Computed values

Sb$_{4}$Se$_{3}$S$_{3}$ (space group No. 26) was studied in r²SCAN with spin–orbit coupling (remark: The undoped crystal's own electrons and holes change the coefficient by 10 μV/K or more up to 10¹⁸ per cm³ at 900 K, and the second set's often at heavier doping and lower temperature too. Those values hang on the gap, and on giving electrons and holes the same relaxation time. r2SCAN usually makes a gap too narrow. HSE06 gives these bands a gap of 1.40 eV), where its intrinsic carrier concentration at 600 K equals 3.7e+15 cm⁻³ and its intrinsic carrier concentration at 900 K equals 2.5e+17 cm⁻³. Within HSE06, DyPdSb (space group No. 186) is found to have an intrinsic a-axis conductivity normalised by the relaxation time τ at 300 K of 25 ×10¹⁸ per Ω m s, an intrinsic a-axis conductivity normalised by the relaxation time τ at 600 K of 29 ×10¹⁸ per Ω m s, an intrinsic a-axis conductivity normalised by the relaxation time τ at 900 K of 35 ×10¹⁸ per Ω m s, a c-axis electrical conductivity per relaxation time σ/τ of the undoped material at 300 K of 12 ×10¹⁸ per Ω m s, a c-axis electrical conductivity per relaxation time σ/τ of the undoped material at 600 K of 14 ×10¹⁸ per Ω m s and a c-axis electrical conductivity per relaxation time σ/τ of the undoped material at 900 K of 17 ×10¹⁸ per Ω m s. Within HSE06 with spin–orbit coupling, n-type carriers in cubic ThP$_{2}$O$_{7}$ is found to have a largest ratio of power factor to scattering time at 300 K of 3.0 ×10¹⁰ W/(m K² s), a largest ratio of power factor to scattering time at 600 K of 7.0 ×10¹⁰ W/(m K² s) and a largest ratio of power factor to scattering time at 900 K of 9.3 ×10¹⁰ W/(m K² s). Within r2SCAN, ErTaO4 (space group P2/c) is found to have a frequency of the strongest IR mode of 660 cm^-1, an intensity of the strongest IR band of 1069 km/mol, a sum of IR intensities of 5745 km/mol and a maximum polar-mode LO frequency ω$_{LO}$ of 833 cm^-1. Holes in the valence band of C$_{4}$H$_{7}$ClN$_{2}$Na$_{2}$O$_{4}$S (space group No. 74) was studied in HSE06 with spin–orbit coupling, where its largest ratio of power factor to scattering time at 300 K equals 6.8 ×10¹⁰ W/(m K² s), its largest ratio of power factor to scattering time at 600 K equals 9.9 ×10¹⁰ W/(m K² s) and its largest ratio of power factor to scattering time at 900 K equals 12 ×10¹⁰ W/(m K² s). Within r2SCAN, Sc$_{2}$O$_{2}$BrCl (space group No. 25) is found to have a 1D RMS atomic displacement (Br, 0 K) of 5.2 pm and a 1D RMS atomic displacement (Br, 300 K) of 14.5 pm. Within r²SCAN+rVV10, SrCaY₄S₈ (space group R3m) (300 K) is found to have a median mean free path of heat-carrying phonons of 62 nm, a median group velocity v$_{g}$ of the heat carriers of 2.4 km/s and a median relaxation time of heat-carrying phonons of 23 ps. Pb15TiO17 (space group Pmm2) was studied in r²SCAN+rVV10 and r²SCAN (remark: signs depend on the cell's orientation), where its d$_{15}$ equals 9.7 pC/N, its d$_{24}$ equals 5.9 pC/N, its d$_{31}$ equals 2.9 pC/N, its d$_{32}$ equals -3.6 pC/N and its d$_{33}$ equals 7.5 pC/N.